## Ba<sub>2</sub>RhNbO<sub>6</sub> in #225
r²SCAN results
electron effective mass: 0.43 electron masses